Simulation summary

half-Heusler NbIrSn was studied in DFT-r2SCAN, where its phonon cutoff frequency equals 246 1/cm, its highest long-wavelength LO phonon frequency ω_LO equals 239 1/cm, its mean phonon frequency equals 166 1/cm, its Debye temp. (from avg. phonon frequency) equals 319 K, its largest phonon band gap equals 0 1/cm and its zero-point energy equals 31.0 meV/atom. Experimentally, Pb0.50Sn0.50Te (alloy, NaCl structure, Fm-3m) has a Debye temperature of 181.7 K (from elastic constants, from room-temperature elastic constants). PbSnTe2 [R3m] was studied in r2SCAN+rVV10, where its phonon cutoff frequency equals 145 1/cm, its highest long-wavelength LO phonon frequency ω_LO equals 143 1/cm, its mean phonon frequency equals 78 1/cm, its Debye temp. (from avg. phonon frequency) equals 149 K, its largest phonon band gap equals 0 1/cm and its zero-point energy equals 14.4 meV/atom. Within r2SCAN+rVV10, antiperovskite Ba3SnO [Pm-3m] (remark: has imaginary modes; may be too low, without LO-TO splitting) is found to have a phonon cutoff frequency of 305 1/cm. Within r2SCAN+rVV10, Mo3Te2Se2S2 [P3m1] (remark: has imaginary modes; may be too low, without LO-TO splitting) is found to have a phonon cutoff frequency of 442 1/cm. Within r2SCAN+rVV10, SrCa2As2 [P-3m1] is found to have a phonon cutoff frequency of 255 1/cm, a highest long-wavelength LO phonon frequency ω_LO of 255 1/cm, a mean phonon frequency of 144 1/cm, a Debye temp. (from avg. phonon frequency) of 277 K, a largest phonon band gap of 0 1/cm and a zero-point energy of 26.8 meV/atom. Ba2MoO5 [I4mm] was studied in DFT-r2SCAN, where its phonon cutoff frequency equals 914 1/cm and its highest long-wavelength LO phonon frequency ω_LO equals 914 1/cm. Ba3Hf2VO9 [C2/m] was studied in r2SCAN+U, where its phonon cutoff frequency equals 805 1/cm, its highest long-wavelength LO phonon frequency ω_LO equals 799 1/cm, its mean phonon frequency equals 294 1/cm, its Debye temp. (from avg. phonon frequency) equals 565 K, its largest phonon band gap equals 66 1/cm and its zero-point energy equals 54.8 meV/atom. ordered CuInTe0.5S1.5 [C2] was studied in DFT-r2SCAN, where its phonon cutoff frequency equals 322 1/cm, its highest long-wavelength LO phonon frequency ω_LO equals 322 1/cm, its mean phonon frequency equals 167 1/cm, its Debye temp. (from avg. phonon frequency) equals 321 K, its largest phonon band gap equals 55 1/cm and its zero-point energy equals 31.1 meV/atom.